- ZrFe3Co2 [Imm2]: MACE-MPA-0 (machine-learned potential) (remark: doubtful: the cell and its end members may not have kept one structure) mixing enthalpy with respect to F-43m ZrCo5 and F-43m ZrFe5 -34.50 meV atom⁻¹